First-principles data

Calculations on orthorhombic Ga1 O4 Ta1 (Pbcn, no. 60) with r2SCAN yield a hole effective mass (harmonic mean over directions) of 1.680 m_0. Calculations on orthorhombic Cl1 S1 Sc1 (Pmmn, no. 59) with r2SCAN+D3(BJ) (remark: doubtful) yield a hole effective mass (harmonic mean over directions) of 0.655 m_0. With PBEsol, we obtain for rhombohedral Cu3 Fr1 Na2 P2 (R-3m, no. 166) a hole effective mass (harmonic mean over directions) of 0.208 m_0. With r2SCAN, we obtain for monoclinic Cu1 Sb1 Se3 Sn1 (P2<sub>1</sub>/m, no. 11) a hole effective mass (harmonic mean over directions) of 0.256 m_0. Calculations on monoclinic ordered MgS<sub>0.2</sub>Te<sub>0.6</sub>Se<sub>0.2</sub> (Cm, no. 8) with TASK yield a hole effective mass (harmonic mean over directions) of 0.716 m_0. Calculations on trigonal Co1 Cu1 H6 K2 (P-3m1, no. 164) with LDA (remark: doubtful) yield a hole effective mass (harmonic mean over directions) of 2.182 m_0. With PBEsol, we obtain for Rb2LiAlF6 (P-3m1) a hole effective mass (harmonic mean over directions) of 6.650 m_0, a Hill-averaged shear modulus G<sub>H</sub> of 8.93 GPa, a Hill-averaged Young's modulus of 23.93 GPa, a C<sub>11</sub> of 49.29 GPa and a C<sub>12</sub> of 17.65 GPa. Calculations on tetragonal As1 Ca1 Li1 (P4/nmm, no. 129) with r2SCAN yield a hole effective mass (harmonic mean over directions) of 0.361 m_0.